monoclinic (P21/c) ZrO2 with Mg on 3.12% of the cation sites, compensating vacancies on 1.56% of the O sites and uncompensated vacancies on 1.56% of the O sites, stress-free, one quasi-random Zr31MgO62 cell
functional: DFT (r2SCAN)
remark: not checked against measurements
shortest edge of the pseudocubic cell: 5.157 Å
middle edge of the pseudocubic cell: 5.211 Å
longest edge of the pseudocubic cell: 5.327 Å

Ce-doped Zn2SnO4 (P4122), 25% Ce_Sn, 3.1×10²¹ cm⁻³, periodic dopants in the neutral charge state, lattice vectors of the r2SCAN-relaxed undoped host, spin-orbit effects omitted
functional: LAK on r2SCAN geometries
remark: not checked against measurements
shift on doping of the lowest level into which the valence band edge splits: -0.065 eV
spectral weight of the lowest level into which the valence band edge splits: 40 %
shift on doping of the second-lowest level into which the valence band edge splits: -0.004 eV
spectral weight of the second-lowest level into which the valence band edge splits: 18 %
shift on doping of the third-lowest level into which the valence band edge splits: 0.078 eV
spectral weight of the third-lowest level into which the valence band edge splits: 35 %

hydroxylated β-Ga2O3(010) at a terminal OH coverage of 5.8 nm⁻² and a bridging OH coverage of 5.8 nm⁻², C atom (in C9H24HfN3; bonded to 3 H and N; one of 3 alike) of the adsorbed product of the step O-H* + Hf(NEtMe)4 → O-Hf(NEtMe)3* + HNEtMe, coverage = 0.73/nm2
functional: r2SCAN ΔSCF on r2SCAN+rVV10 geometries
remark: not checked against measurements; the product may have lower forms
core-level C 1s binding-energy shift (relative to C bonded to 3 H and N in gaseous Hf(NEtMe)4, a mean over 4 such atoms): -1.01 eV
initial-state part of the C 1s shift (relative to C bonded to 3 H and N in gaseous Hf(NEtMe)4, a mean over 4 such atoms): -0.35 eV
final-state (screening) part of the C 1s shift (relative to C bonded to 3 H and N in gaseous Hf(NEtMe)4, a mean over 4 such atoms): -0.66 eV

isolated Ni adatom on Ag(100)
functional: RPBE
remark: the same calculation in r2SCAN+rVV10 missed its lab check on metal adatoms
adsorption energy from the free atom (negative if bound): -2.430 eV

clean wurtzite ZnO(10-10) surface, reaction ZnEt2 → ZnEt* + Et* (dissociative adsorption), 1.34 nm² surface cell
functional: r2SCAN+rVV10
remark: this method missed its lab check on barriers; a lower path may exist
activation barrier (from the adsorbed state): 0.03 eV
transition-state energy (relative to the separated reactants): -1.78 eV
overall barrier (largest rise from any state to a later one): 0.12 eV

bare (111)-oriented palladium surface, C atom (bonded to H, N and C, and to Pd of the surface; one of 2 alike) of intact adsorbed pyridine, coverage = 0.95/nm2
functional: PBEsol ΔSCF on r2SCAN+rVV10 geometries
remark: its lab check passed, but had no case like this
core-level C 1s binding energy (from the Fermi level, calibrated to one measured line): 284.87 eV

dissociation SiH3CH3* → SiH2CH3* + H* on the mixed Ru/Si-terminated RuSi(110) surface (CsCl structure) precovered with 3.1 PF3 per nm², surface cell area 0.97 nm²
functional: rev-vdW-DF2
remark: this method missed its lab check on clean surfaces' barriers
reverse activation barrier from the separately adsorbed products: 0.43 eV
energy of the transition state relative to the gas-phase reactant: -1.05 eV
energy of the transition state less that on the clean surface, both relative to the gas: 0.24 eV

non-crystalline Ga-Zn oxide of metal composition Ga:Zn = 5:1, Ga atom (bonded to 5 O; to 4 O without the defect; 3.47 Å from the defect) at an O vacancy holding one H (charge -1; as H on metal; the missing O was bonded to 3 Ga; nearest metals Ga at 1.8 Å, Ga at 1.8 Å, Ga at 1.9 Å, Zn at 3.6 Å and Ga at 3.6 Å)
functional: LAK on r2SCAN geometries
remark: such values missed their lab check; a learned potential made the glass; metals trap two of the electrons
quadrupole coupling C_Q of ⁷¹Ga: -8.9 MHz

tetragonal HfSiO4 in I4_1/amd, nearest-neighbor Si_Hf–B_Si pair, charge state 0, total spin 1/2, approximate point group C1
functional: PBEsol on HSE06 geometries
remark: a lower, rearranged state exists
net spin on all the B atoms: 0.00 electrons
net spin on all the Hf atoms: -0.01 electrons
net spin on all the O atoms: 1.00 electrons
net spin on all the Si atoms: 0.01 electrons

a-InGaZnO (In:Ga:Zn = 2:1:2), O atom (bonded to 1 In, 1 Ga and 2 Zn; 3.51 Å from the defect) at an O vacancy (charge +2; the missing O was bonded to 2 In and 1 Zn; nearest metals In at 2.3 Å, Zn at 2.6 Å, Zn at 2.8 Å, In at 2.9 Å and Zn at 3.2 Å)
functional: HSE06 on r2SCAN geometries
remark: such values missed their lab check; a learned potential made the glass
quadrupole coupling C_Q of ¹⁷O: 1.16 MHz

non-crystalline In-Zn oxide of metal composition In:Zn = 5:1, 12 O atoms (those within 4 Å of the defect) at an O vacancy (charge +2; the missing O was bonded to 4 In; nearest metals In at 2.3 Å, In at 2.7 Å, In at 2.7 Å, In at 2.8 Å and In at 3.4 Å)
functional: DFT (r2SCAN)
remark: not checked against measurements; a learned potential made the glass; without the cell's charged background, about 0.2 eV higher per unit of positive charge
mean initial-state O 1s binding-energy shift (relative to the same atoms without the defect): 0.22 eV

WBr5 + CH3OH → W(CH3O)Br4 + HBr (gas-phase protonolysis)
functional: transition-state theory with Eckart tunneling on ωB97M-V//ωB97X-D3(BJ)
remark: this method missed its lab check on rates; strong spin-orbit coupling is left out
log10 of the rate constant in cm³ molecule⁻¹ s⁻¹ (100 °C, high-pressure limit): -14.3
log10 of the rate constant in cm³ molecule⁻¹ s⁻¹ (200 °C, high-pressure limit): -14.3
log10 of the rate constant in cm³ molecule⁻¹ s⁻¹ (300 °C, high-pressure limit): -14.3
log10 of the rate constant in cm³ molecule⁻¹ s⁻¹ (400 °C, high-pressure limit): -14.3

the gas-phase dissociation Co(CO)2(NO)(SMe2) → Co(CO)2(NO) + Me2S
functional: B2GP-PLYP-D3(BJ)//ωB97X-D3(BJ)
remark: not checked against measurements
bond dissociation energy at 0 K: 1.32 eV

a-InGaZnO (In:Ga:Zn = 1:3:6), O atom (bonded to 1 Ga and 2 Zn; 3.46 Å from the defect) at an O vacancy holding two H (charge 0; as two H on metals; the missing O was bonded to 4 Zn; nearest metals Zn at 1.8 Å, Zn at 2.1 Å, Zn at 2.4 Å, Zn at 2.8 Å and Ga at 3.4 Å)
functional: LAK on r2SCAN geometries
remark: such values missed their lab check; a learned potential made the glass
quadrupole coupling C_Q of ¹⁷O: 4.69 MHz

the aqueous cleavage of the Ti-N bond of Ti(OOH)(OH)2-NHTi(OH)3 (a cluster model of titanium nitride in peroxide) by HF with H3O⁺, 3 further explicit waters, etchant at 1 mol/L, its parts already together, a path on which the metal first binds the new group
functional: LC-ωPBE-D3(BJ)/SMD//B3LYP-D4
remark: this method missed its lab check; the change with temperature is unreliable; the metal has fewer neighbors than in many solids, so may react far more easily than its film; the metal may hold too few waters; ωB97M-V's barriers on metals are below measured ones; forms with a further bridge, which can be much lower, were left out
log10 of the Eyring rate per bond in s⁻¹ (80 °C, 1 mol/L of preassociated etchant): 7.6

alpha-GaN, nearest-neighbor Li_i–Mn_Ga pair, charge 0, spin 5/2, about Cs symmetry, nucleus: Ga with 4 N at 1.92 to 1.96 Å, 3.18 Å from the atom with the most spin, mean of 2 alike
functional: PBEsol on HSE06 geometries
remark: the isotropic part lacks core polarization
isotropic ⁶⁹Ga hyperfine coupling a: 9.61 MHz
axial ⁶⁹Ga hyperfine coupling b (A∥ = a + 2b): 0.55 MHz

α-cristobalite SiO2(101) with 4.9 single silanols per nm², etch step (*O)SiF3 + HF(g) + H2O(g) → *OH + H2O(g) + SiF4(g) (HF breaking the last Si-O back bond, with H2O as the proton's relay; once the site has reacted with 2 HF), 1.63 nm² cell
functional: RPBE//r2SCAN+rVV10
remark: not checked against measurements
co-adsorption energy of both molecules before reaction (negative if bound): -0.72 eV
reaction energy (from the separated reactants to the separated products): -0.46 eV
reaction energy (from the separated reactants to the separated products, at the best site found): -0.52 eV
reaction energy (from the separated reactants to the adsorbed products, before desorption): -0.62 eV
desorption energy of both gaseous products: 0.16 eV

gas-phase dissociative ionization e⁻ + RhCp(vtms) → Rh(vtms) + Cp⁺ + 2 e⁻, vtms: vinyltrimethylsilane
functional: r2SCAN-D4//ωB97X-D3(BJ)
remark: not checked against measurements
thermochemical threshold energy at 0 K: 11.83 eV

SiGe (F-43m) with O on 1.56% of the Ge sites (3.7×10²⁰ cm⁻³), ordered alloy, periodic array of neutral dopants, at the undoped r2SCAN lattice, site symmetry mm2, no spin-orbit coupling
functional: DFT (r2SCAN)
remark: not checked against measurements
theoretical mean energy of the impurity band in the gap (above the valence band edge): 0.47 eV
theoretical bottom of the impurity band in the gap (above the valence band edge): 0.27 eV
theoretical top of the impurity band in the gap (above the valence band edge): 0.70 eV
filling of the impurity band in the gap: 0.0 %
share on O of the impurity band in the gap: 1 %
share on O's neighbors of the impurity band in the gap: 39 %

antipolar orthorhombic (Pbca) HfO2 with Sn on 6.25% of the cation sites, clamped to the polar phase's (111) plane at +2% biaxial strain, in its own lowest orientation, one quasi-random Hf30Sn2O64 cell
functional: HSE06 on r2SCAN+rVV10 geometries
remark: not checked against measurements
theoretical band gap (counting any defect levels): 5.39 eV

gaseous GeF2(NH2)2, name: diaminodifluorogermane
functional: binary-encounter-Bethe (BEB) theory on G0W0 levels//ωB97X-D3(BJ)
remark: not checked against measurements
electron energy at the peak of the ionization cross section: 92 eV

ordered Hf0.5Zr0.5O2 in Pc, nearest-neighbor W_Hf–Al_Hf pair, polar orthorhombic phase, Hf and Zr in alternate (001) planes, charge -1, spin 1, about C1 symmetry, nucleus: Al with 6 O at 1.89 to 2.13 Å, part of the defect, 3.72 Å from the atom with the most spin
functional: PBEsol on HSE06 geometries
quadrupole coupling eQVzz/h of ²⁷Al: 2.37 MHz
net spin on the atom (in its Voronoi cell): 0.004 electrons

a-InGaZnO (In:Ga:Zn = 3:2:1), O atom (bonded to 1 In and 2 Ga at 1.82 to 2.25 Å), defect-free quenched configuration #5
functional: DFT (r2SCAN)
remark: such values missed their lab check; a learned potential made the glass
quadrupole coupling C_Q of ¹⁷O: 5.37 MHz
field-gradient asymmetry η: 0.48

gas-phase ligand-exchange reaction RuH2(O)F2 + SiH4 → RuH3(O)F + SiH3F
functional: r2SCAN-D4//ωB97X-D3(BJ)
remark: not checked against measurements; a species has a lower, rearranged form
reaction enthalpy at 298 K: -138.0 kJ/mol